When Li₄Sn₂SO₅ (Cm) is calculated with PBEsol, the average distance between O and its 4 nearest neighbours is 1.999 Å and the average distance between S and its 4 nearest neighbours is 2.446 Å.